Calculated properties

With BEEF-vdW against the same mixture relaxed again, we obtain for Zr3GaO (space group Cmcm) (compare: mixture) a BEEF-vdW energy relative to the mixture of competing phases of -1 meV per atom.